Computed values

At the PBE0@PBE level, Mg2Zn2SSe3 (P3m1) (+0.5% biaxial strain in the (0001) plane) shows a computed smallest direct gap of 3.639 eV. At the MACE-MPA-0 (machine-learned potential) level, Zn3PbTe4 (P63mc) shows a volume of 34.2 Å³ per atom. According to Stillinger-Weber (force field), orthorhombic Cd2ZnSeTe2 (Imm2) has a lowest optical phonon at the zone centre (negative if imaginary) of 65.73 cm⁻¹. At the SCAN level, trigonal TiTaNbC3 (P-3m1) (P-3m1 order with 33% unlike pairs) (remark: doubtful: it includes the strain energy of another functional's geometry) shows a formation energy of -0.80 eV per atom. According to GGA-PBE, trigonal LuScGa2O6 (P-3m1) (remark: doubtful: it includes the strain energy of another functional's geometry) has a formation energy of -2.79 eV per atom. According to rev-vdW-DF2, SnZnO2 (Pm) has a computed band gap of 0.68 eV. At the DFT-LDA level, w-boron nitride (P6_3mc) (-1.5% uniaxial strain along [0001]) shows a static dielectric constant of 6.6. Experiment gives unstrained BN (phase not stated) a static permittivity of 7.1. According to RPBE, GeYSbS4 (I-4m2) has a formation energy of -0.78 eV per atom.